Within r²SCAN, Mg2AuGaSe4 (space group #121) (pressurized to 6 GPa) is found to have a minimum optical phonon frequency ω_min at the Γ point (imaginary modes negative) of -26.69 cm-1.
Within r²SCAN, CdZn3Se3Te (space group Cm) (+3% uniaxial strain along [001]) is found to have a minimum optical phonon frequency ω_min at the Γ point (imaginary modes negative) of 32.36 cm-1.
wurtzite cadmium(II) oxide (space group #186) was studied in vdW-DF3-opt2, where its minimum optical phonon frequency ω_min at the Γ point (imaginary modes negative) equals 52.73 cm-1.
Within BEEF-vdW, Ta2MoPd (space group #123) is found to have a minimum optical phonon frequency ω_min at the Γ point (imaginary modes negative) of 101.5 cm-1.